Computed values

* monoclinic niobium diantimonide (space group C2/m): PBEsol net spin moment 0.00 Bohr magnetons per atom
* Ac2Ir2O7 (space group Fd-3m): r2SCAN (remark: the magnetic order is undecided) saturation magnetic polarisation J_s 0.00 T, absolute spin polarisation at the Fermi level 0.00 %, energy of the lowest non-ferromagnetic order relative to the ferromagnetic state -2 meV per magnetic atom